Calculated properties

amorphous form of Ga₂O₃, Ga atom (bonded to 5 O; 3.86 Å from the defect) at an O vacancy (charge 0; the missing O was bonded to 3 Ga; nearest metals Ga at 1.5 Å, Ga at 1.7 Å, Ga at 2.0 Å, Ga at 2.8 Å and Ga at 3.1 Å) / LAK on r2SCAN geometries (remark: such values missed their lab check; a learned potential made the glass; the sign means little, as η is near 1) / nuclear quadrupole coupling constant C_Q of ⁷¹Ga -14.0 MHz
low-density a-InGaZnO₄ (ρ = 4.75 g/cm³), Ga atom (bonded to 4 O; 3.15 Å from the defect) at an O vacancy holding one H (charge -1; as H on metal; the missing O was bonded to 3 In; nearest metals In at 2.0 Å, In at 2.2 Å, In at 2.3 Å, Ga at 3.2 Å and Zn at 3.6 Å) / r²SCAN (remark: such values missed their lab check; a learned potential made the glass; it may ionize in a larger cell; metals trap two of the electrons, and in HSE06 such forms are almost never as stable as charge +1) / nuclear quadrupole coupling constant C_Q of ⁷¹Ga -14.9 MHz / quadrupolar asymmetry 0.83
In-Ga-Zn oxide (amorphous, 2:1:1 metal atomic ratio), Ga atom (bonded to 4 O at 1.81 to 1.91 Å), defect-free, quenched sample 2 / r2SCAN with semicore states (remark: such values missed their lab check; a learned potential made the glass) / nuclear quadrupole coupling constant C_Q of ⁷¹Ga -25.0 MHz
amorphous In-Ga-Zn oxide (In:Ga:Zn = 1:2:1), Ga atom (bonded to 4 O; to 5 O without the defect; 2.25 Å from the defect) at an O vacancy (charge +2; the missing O was bonded to 3 Ga; nearest metals Ga at 2.0 Å, Ga at 2.1 Å, Ga at 2.2 Å, Zn at 2.7 Å and Zn at 3.1 Å) / r²SCAN (remark: such values missed their lab check; a learned potential made the glass) / nuclear quadrupole coupling constant C_Q of ⁷¹Ga 25.5 MHz / quadrupolar asymmetry 0.24
amorphous In-Ga-Zn oxide (In:Ga:Zn = 2:2:1), Ga atom (bonded to 4 O at 1.82 to 1.96 Å), defect-free, quenched sample 5 / r²SCAN (remark: such values missed their lab check; a learned potential made the glass) / nuclear quadrupole coupling constant C_Q of ⁷¹Ga 14.8 MHz / quadrupolar asymmetry 0.42
amorphous Ga-Zn oxide (Ga:Zn = 1:1), Ga atom (bonded to 4 O at 1.81 to 1.89 Å), defect-free, quenched sample 2 / r2SCAN with semicore states (remark: such values missed their lab check; a learned potential made the glass) / nuclear quadrupole coupling constant C_Q of ⁷¹Ga 19.7 MHz
non-crystalline In-Ga oxide of metal composition In:Ga = 1:5, Ga atom (neighbours O at 1.80, 1.93, 2.11 and 2.23 Å; H at 1.56 Å; nearest metal Ga at 2.89 Å; 1.56 Å from the defect) at interstitial H (charge -1; as H on metal; nearest metals Ga at 1.6 Å, Ga at 2.0 Å, Ga at 2.4 Å, In at 3.1 Å and Ga at 3.2 Å) / LAK on r2SCAN geometries (remark: such values missed their lab check; a learned potential made the glass; usually not the lowest form at this charge) / nuclear quadrupole coupling constant C_Q of ⁷¹Ga -34.4 MHz / quadrupolar asymmetry 0.87
In-Ga-Zn oxide (amorphous, 1:3:2 metal atomic ratio), Ga atom (bonded to 4 O; 3.58 Å from the defect) at interstitial H (charge +1; as a hydroxyl; nearest metals Zn at 2.5 Å, In at 2.7 Å, Zn at 2.8 Å, Ga at 3.0 Å and Zn at 3.0 Å) / HSE06 on r2SCAN geometries (remark: such values missed their lab check; a learned potential made the glass) / nuclear quadrupole coupling constant C_Q of ⁷¹Ga 8.9 MHz
amorphous In-Ga-Zn oxide (In:Ga:Zn = 2:1:2), Ga atom (bonded to 4 O; to 5 O without the defect; 2.14 Å from the defect) at an O vacancy (charge +2; the missing O was bonded to 1 Ga and 3 Zn; nearest metals Ga at 2.1 Å, Zn at 2.2 Å, Zn at 2.3 Å, Zn at 2.7 Å and Zn at 3.2 Å) / LAK on r2SCAN geometries (remark: such values missed their lab check; a learned potential made the glass; includes a lasting rearrangement of the glass) / nuclear quadrupole coupling constant C_Q of ⁷¹Ga -17.7 MHz
non-crystalline In-Ga oxide of metal composition In:Ga = 1:1, Ga atom (bonded to 4 O at 1.84 to 1.89 Å) (the higher in coupling of 2 such), defect-free, quenched sample 4 / HSE06 on r2SCAN geometries (remark: such values missed their lab check; a learned potential made the glass) / nuclear quadrupole coupling constant C_Q of ⁷¹Ga 14.9 MHz
In-Ga-Zn oxide (amorphous, 3:1:1 metal atomic ratio), Ga atom (bonded to 4 O at 1.82 to 1.87 Å), defect-free, quenched sample 3 / LAK on r2SCAN geometries (remark: such values missed their lab check; a learned potential made the glass) / nuclear quadrupole coupling constant C_Q of ⁷¹Ga -11.5 MHz
In-Ga-Zn oxide (amorphous, 10:1:1 metal atomic ratio), Ga atom (bonded to 4 O at 1.83 to 1.88 Å), defect-free, quenched sample 4 / r2SCAN with semicore states (remark: such values missed their lab check; a learned potential made the glass) / nuclear quadrupole coupling constant C_Q of ⁷¹Ga -10.8 MHz
In-Ga-Zn oxide (amorphous, 1:3:6 metal atomic ratio), Ga atom (bonded to 4 O at 1.84 to 1.90 Å), defect-free, quenched sample 3 / LAK on r2SCAN geometries (remark: such values missed their lab check; a learned potential made the glass) / nuclear quadrupole coupling constant C_Q of ⁷¹Ga 7.3 MHz
amorphous In-Ga-Zn oxide (In:Ga:Zn = 2:3:1), Ga atom (with a share of the trapped electrons; neighbours O at 1.83, 1.88 and 1.94 Å; nearest metal Ga at 2.48 Å; 1.69 Å from the defect) at an O vacancy (charge 0; the missing O was bonded to 1 In and 2 Ga; nearest metals Ga at 1.4 Å, Ga at 1.7 Å, In at 2.3 Å, Ga at 3.5 Å and Zn at 3.6 Å) / HSE06 on r2SCAN geometries (remark: such values missed their lab check; a learned potential made the glass) / nuclear quadrupole coupling constant C_Q of ⁷¹Ga -21.9 MHz / quadrupolar asymmetry 0.49
In-Ga-Zn oxide (amorphous, 1:1:2 metal atomic ratio), Ga atom (bonded to 4 O; 3.00 Å from the defect) at an O vacancy (charge +2; the missing O was bonded to 1 In and 2 Ga; nearest metals In at 2.2 Å, Ga at 3.0 Å, Ga at 3.0 Å, Zn at 3.1 Å and Ga at 3.4 Å) / HSE06 on r2SCAN geometries (remark: such values missed their lab check; a learned potential made the glass) / nuclear quadrupole coupling constant C_Q of ⁷¹Ga 26.1 MHz
In-Ga-Zn oxide (amorphous, 5:1:6 metal atomic ratio), Ga atom (neighbours O at 1.84, 1.88 and 1.89 Å; H at 1.64 Å; nearest metal Zn at 3.08 Å; 1.64 Å from the defect) at an O vacancy holding one H (charge +1; as H on metal; the missing O was bonded to 1 In, 1 Ga and 1 Zn; nearest metals Ga at 1.8 Å, Zn at 2.0 Å, In at 2.5 Å, Zn at 3.3 Å and In at 3.8 Å) / HSE06 on r2SCAN geometries (remark: such values missed their lab check; a learned potential made the glass; the sign means little, as η is near 1) / nuclear quadrupole coupling constant C_Q of ⁷¹Ga -17.5 MHz / quadrupolar asymmetry 0.94
non-crystalline In-Ga oxide of metal composition In:Ga = 2:1, Ga atom (bonded to 4 O; 3.43 Å from the defect) at an O vacancy (charge +2; the missing O was bonded to 2 In and 2 Ga; nearest metals Ga at 2.2 Å, In at 2.6 Å, In at 2.7 Å, Ga at 2.7 Å and Ga at 3.4 Å) / HSE06 on r2SCAN geometries (remark: such values missed their lab check; a learned potential made the glass) / nuclear quadrupole coupling constant C_Q of ⁷¹Ga 13.9 MHz
In-Ga-Zn oxide (amorphous, 2:1:3 metal atomic ratio), Ga atom (bonded to 4 O; 3.55 Å from the defect) at an O vacancy holding two H (charge 0; as two H on metals; the missing O was bonded to 1 In and 2 Zn; nearest metals Zn at 2.2 Å, In at 2.2 Å, Zn at 2.4 Å, In at 2.9 Å and Zn at 3.2 Å) / r²SCAN (remark: such values missed their lab check; a learned potential made the glass) / nuclear quadrupole coupling constant C_Q of ⁷¹Ga 15.5 MHz / quadrupolar asymmetry 0.58